DFT results

formula  space group  case  functional  remark  result  experiment
Ge-alloyed anatase TiO₂ with 2 Ge on the Ti sublattice per 8 formula units  -  SQS, no configurational averaging, zero stress, space group: C2/m, axes: ideal anatase cell, a ≤ b  DFT-PBEsol  not checked against measurements  a 3.737 Å; b lattice parameter 3.755 Å; c-axis length 9.541 Å; formula-unit volume 33.48 Å^3; largest departure of a unit-cell angle from 90° 0.2 °  -
Mg on Ga's site with added H near the interface of amorphous SiO2 on amorphous InGaZnO4 (model 2)  -  3.9 Å into the amorphous InGaZnO4 from interface 1  DFT-HSE06  one site in one model; not checked against measurements  detachment energy of hydrogen as a free atom, with the charge state staying at +1 3.56 eV; detachment energy of hydrogen as a free atom, with the charge state staying at 0 4.81 eV; E_b(H) at E_F = E_V of a-InGaZnO₄ (vs. free H atom, E_b > 0 means bound) 5.13 eV; hydrogen binding energy (positive when bound, relative to the free atom) for a midgap Fermi level in amorphous InGaZnO₄ 4.41 eV; energy required to remove the H atom to a free atom, with the Fermi level at the CBM of amorphous InGaZnO₄ 3.24 eV  -
non-crystalline In–Ga–Zn oxide with [In]:[Ga]:[Zn] = 1:1:2  -  O atom (bonded to 2 Ga and 1 Zn; to 2 Ga and 2 Zn without the defect; 3.68 Å from the defect) at an O vacancy holding one H (charge +1; as H on metal; the missing O was bonded to 1 In and 2 Zn; nearest metals Zn at 1.8 Å, In at 2.0 Å, Zn at 2.8 Å, Zn at 2.9 Å and Zn at 3.0 Å)  HSE06 on r2SCAN geometries  such values missed their lab check; a learned potential made the glass  C_Q (e²qQ/h) of ¹⁷O 6.44 MHz  -
LaBr⁺ + O + 2e⁻ channel in electron ionization of gaseous LaOBr  -  -  ωB97M-V//ωB97X-D3(BJ)  not checked against measurements  thermodynamic threshold energy at 0 K 13.29 eV  -
the reaction TiBr* + H* → Ti* + HBr* on Al-terminated Al3Ti(110)  -  -  harmonic transition-state theory on RPBE//rev-vdW-DF2  the program warned about an electronic state; a lower minimum lies just before the saddle; the saddle is mainly another motion than the bond's breaking  log10 of the forward reaction rate per site in s⁻¹ at unit coverages and 200 °C -10.3; log10 of the forward reaction rate per site in s⁻¹ at unit coverages and 300 °C -6.0; log10 of the forward reaction rate per site in s⁻¹ at unit coverages and 400 °C -3.0  -
β-Si₃N₄  -  Ag at an interstitial site, charge +1, atom: Si with 4 N at 1.70 to 1.77 Å, 2.7 Å from the defect  HSE06 ΔSCF on r2SCAN geometries  such values missed their lab check; the frozen core may make Si's shifts 10 to 20% too large  Si 2p XPS chemical shift relative to the defect-free host 0.65 eV  -
InMe3 adsorbed on bare CoSi2(111), ending in a Si-Co-Si trilayer  -  0.91 intact molecules per nm²  r2SCAN+rVV10  at best metastable, as a reacted form is lower in r2SCAN+rVV10  net Bader charge of the adsorbate -0.05 e; adsorption-induced work function change 0.13 eV  -
ScAl₃  Pm3̄m  Pd-on-Sc substitution  DFT-r2SCAN  not checked against measurements  defect formation energy of dissolved Pd, chemical potentials fixed by bulk Pd and bulk Sc 1.32 eV  -
gas-phase dissociative ionization e⁻ + InMe(OMe) → In(OMe) + CH3⁺ + 2 e⁻  -  -  B2GP-PLYP-D3(BJ)//ωB97X-D3(BJ)  not checked against measurements  thermodynamic threshold energy at 0 K 10.32 eV  -
non-crystalline In–Ga–Zn oxide with [In]:[Ga]:[Zn] = 5:1:3  -  O atom (bonded to 3 In and 1 Zn at 2.03 to 2.34 Å), quenched sample no. 4, free of defects  DFT-r2SCAN  such values missed their lab check; a learned potential made the glass; the sign means little, as η is near 1  C_Q (e²qQ/h) of ¹⁷O -1.39 MHz; electric field gradient asymmetry parameter 0.97  -
SiH₃Cl(ads) → SiH₃(ads) + Cl(ads) on Si-terminated NiSi₂(111)  -  -  harmonic transition-state theory on rev-vdW-DF2  this method missed its lab check on barriers  base-10 logarithm of the forward reaction rate constant in s⁻¹ at 200 °C 5.9; base-10 logarithm of the forward reaction rate constant in s⁻¹ at 300 °C 6.9; base-10 logarithm of the forward reaction rate constant in s⁻¹ at 400 °C 7.5; log10 of the backward rate constant in site⁻¹ s⁻¹ at 300 °C and unit coverages -0.7; reactive sticking coefficient at 300 °C (log10) -5.8  -
α-quartz SiO₂  -  Pd-on-Si substitution, spin-polarized, total moment 2 μB at charge state 0 and 1 μB at charge state -1, not the lowest-energy structure but a metastable one at charge state -1  HISS  the spin is unsure; a lower state was found; such barriers missed their lab check, and real ones can be far lower  ΔE_b for h⁺ capture (Marcus), initial charge state -1 0.91 eV  -
TiBr₄(g) + 8 SiH₃Cl(g) → TiSi₂(s) + 2 SiBr₂(g) + 4 SiCl₂(g) + 12 H₂(g)  -  -  optB88-vdW//rev-vdW-DF2  this method missed its lab check, putting depositions too far uphill  reaction energy (electronic) 8.21 eV; Δ_rG at 200 °C, p_i = 1 bar for every gas 2.32 eV; Δ_rG at 300 °C, p_i = 1 bar for every gas 1.24 eV; Δ_rG at 400 °C, p_i = 1 bar for every gas 0.14 eV  -
amorphous InGaZnO₄ quenched at 3 K/ps  -  O atom (of a hydroxyl; neighbours Zn at 1.96 Å (which has 4 O), In at 2.17 Å (6 O); H at 0.983 Å; 0.98 Å from the defect) at interstitial H (charge +1; as a hydroxyl; nearest metals Zn at 2.3 Å, Ga at 2.4 Å, In at 2.5 Å, In at 2.8 Å and Zn at 3.0 Å), 1 eV smearing, energy calibration from the experimental ZnO peak position  LAK with a full core hole on r2SCAN geometries  not checked against measurements; a learned potential made the glass; includes a lasting rearrangement of the glass  O K-edge absorption cross section at the 1st of 2 peaks 1.07 Mb; cross section at the 2nd of 2 maxima in the O K-edge NEXAFS 1.58 Mb  -
h-BN-like bulk Al₀.₆₇Sc₀.₃₃N (layers kept flat) with 6.25% of the cations replaced by Be and 2.08% of the N atoms removed for charge compensation  -  no applied stress, one SQS realization with cell contents Al₂₉Sc₁₆Be₃N₄₇  DFT-PBEsol  not checked against measurements  E − E_wz 56.8 meV per formula unit  -
Co on S's site in free-standing monolayer 2H-MoS2  -  -  dielectric-dependent range-separated hybrid r2SCAN  -  q at E_F = E_VBM + E_g/2 0.00 e; highest thermodynamically stable charge state 1 e; lowest accessible stable charge state q -1 e  -
TiB₂  P6/mmm  H bound to the Ti vacancy  r2SCAN+rVV10 on rescaled r2SCAN geometries  not checked against measurements  log₁₀ c_v for 50% H trapping at 100 °C (c_v in vacancies per host atom) -17.5; log₁₀ c_v for 50% H trapping at 400 °C (c_v in vacancies per host atom) -10.2; log₁₀ c_v for 50% H trapping at 800 °C (c_v in vacancies per host atom) -6.8  -
clean Si(100) p(2×2) with asymmetric dimers  -  etch step (*Si)2(*SiI)SiI → the surface without it + SiI2(g) (SiI2 leaving, with its neighbour's I; once the site has reacted with 1 I2), 1.18 nm² supercell  RPBE//r2SCAN+rVV10  r2SCAN+rVV10 missed its lab check on desorption; for the first to leave a perfect terrace  reaction energy with the separated products as the final state 4.31 eV; desorption energy of the volatile product 1.94 eV  -
interstitial N impurity in the subsurface of Ir(211) (stepped)  -  N coverage of 1.4 atoms/nm², most favorable site at most 2.15 Å beneath the surface  rev-vdW-DF2  -  height of N relative to the top atomic plane of the clean surface -0.84 Å; N–Ir NN distance 1.86 Å; N Bader charge -0.75 e  -
heavily doped SiGe (F-43m) with 3.12% substitution of Ge by C ([C] = 7.3×10²⁰ cm⁻³)  -  non-SOC calculation, ordered alloy host at its undoped r2SCAN lattice constants, periodic neutral impurity array  HSE06 on r2SCAN geometries  not checked against measurements; other states lie between the host-like edges  calculated eigenvalue gap between occupied and empty bands of the doped system on the k-mesh used 0.968 eV  -
monoclinic HfO2(010) between Pt(111) electrodes  -  Hf atom (bonded to 6 O at 2.04 to 2.36 Å and 1 Pt at 2.73 Å; 2.5 Å into the monoclinic HfO2(010) from the electrode's outer plane) in a stack  DFT-r2SCAN  one small model of the interface  ground-state Bader charge of Hf 2.62 e; electron gain Δn at the core-hole site (bands within ~1 eV of E_F) 0.13  -
non-crystalline In–Ga–Zn oxide with [In]:[Ga]:[Zn] = 3:1:2  -  In atom (neighbours O at 2.10, 2.12, 2.17 and 2.33 Å; H at 1.85 Å; nearest metal In at 3.04 Å; 1.85 Å from the defect) at an O vacancy holding one H (charge +1; as H on metal; the missing O was bonded to 1 In and 3 Zn; nearest metals Zn at 2.0 Å, In at 2.1 Å, Zn at 2.4 Å, Zn at 2.5 Å and Zn at 3.4 Å)  HSE06 on r2SCAN geometries  such values missed their lab check, which had only other elements; a learned potential made the glass  C_Q (e²qQ/h) of ¹¹⁵In 198 MHz; electric field gradient asymmetry parameter 0.46  -
MnP-type NiSi  -  no grain boundaries, completely diffuse surface scattering, orientation average  PBEsol + a Boltzmann size-effect model  not checked against measurements; its bulk resistivity comes from a calculation that missed its lab check  ρ(295 K) of a square wire, w = h = 5 nm 34.1 μΩ cm; ρ(295 K) of a square wire, w = h = 10 nm 21.3 μΩ cm; ρ(295 K) of a square wire, w = h = 20 nm 14.8 μΩ cm; ρ(295 K) of a square wire, w = h = 50 nm 10.9 μΩ cm  -
ZrSi2  Cmcm  interstitial O  RPBE + defect scattering theory  not checked against measurements  average residual resistivity per at.% over crystal directions, dilute limit 28.6 μΩ cm per at.%  -
splitting of the silicon model compound Si(OH)₃-SiH₂OH at the Si-Si bond by the OH⁻ anion in water  -  extra explicit waters: 3, etchant: 1 M, mechanism: associative  ωB97M-V/SMD//B3LYP-D4  this method missed its lab check  free energy of the product complex with respect to the isolated reactants at 25 °C -157.3 kJ mol⁻¹  -
clean Si0.75Ge0.25(001)-2×1  -  band of the antisymmetric Si-H stretch of SiH2 bonded to Si (one mode per cell) at the reacting site after the step Si2H6(g) → Si2H5* + H* (at the two atoms of one dimer (bare Si and bare Si)), 2.4 nm² cell  r2SCAN+rVV10  not checked against measurements; this method's intensities are noisy on Si and Ge, and weak ones by twofold or more; the product may have lower forms  absolute IR intensity A per cell (E-field perpendicular to the surface) 41 km/mol  -
amorphous Ga-Zn oxide (Ga:Zn = 5:1)  -  Ga atom (bonded to 5 O; 2.41 Å from the defect) at interstitial H (charge -1; as a hydroxyl; nearest metals Ga at 2.4 Å, Ga at 2.4 Å, Zn at 2.9 Å, Ga at 2.9 Å and Ga at 3.3 Å)  HSE06 on r2SCAN geometries  such values missed their lab check; a learned potential made the glass; metals trap two of the electrons, and in HSE06 such forms are almost never as stable as charge +1  ⁷¹Ga quadrupole coupling constant (C_Q) 17.9 MHz  -
tungsten (110) surface, bare before adsorption, with 7.1 × 10¹⁴ F atoms/cm² adsorbed  -  0.85 nm² supercell  r2SCAN+rVV10  -  pre-modification mean Bader charge of surface W that becomes bonded to 1 added F -0.07 e; mean Bader charge of surface W bonded to 1 added F, after modification 0.27 e; mean W–W back-bond length before modification, for back bonds that stay intact, surface W bonded to 1 of the added F 2.717 Å; post-modification average W–W back-bond distance (unbroken bonds) at surface W sites with 1 added F 2.724 Å  -
B-doped layered hexagonal GaN (8.33% of cation sites, layers held flat)  -  -1% biaxial strain relative to the wurtzite phase's (0001) plane, one Ga₄₄B₄N₄₈ SQS cell  DFT-PBEsol  not checked against measurements  lattice constant a 3.098 Å; unit-cell parameter c 5.358 Å  -
BaRu4Sb12  Im-3  -  DFT-r2SCAN  -  a 9.379 Å  a = 9.315 Å (filled skutterudite)
gaseous AlH(OMe)2  -  name: hydridodimethoxoaluminium  binary-encounter-Bethe (BEB) theory on Hartree-Fock orbitals with an ωB97M-V threshold  not checked against measurements  total electron-impact ionization cross section at 100 eV 11.3 Å²; total electron-impact ionization cross section at 200 eV 9.19 Å²; total electron-impact ionization cross section at 500 eV 5.51 Å²; total electron-impact ionization cross section at 1000 eV 3.36 Å²  -
second transition state in the aqueous cleavage of the Si-N bond of Si(NH2)3-NH2 (a cluster model of silicon nitride) by two HF  -  3 further explicit waters, etchant at 1 mol/L, its parts already together, associative path; at this point: 2 H transfers  B3LYP-D4/C-PCM  -  distance between the central Si and the leaving N 1.990 Å; imaginary-mode frequency ν_i (magnitude) 366 1/cm  -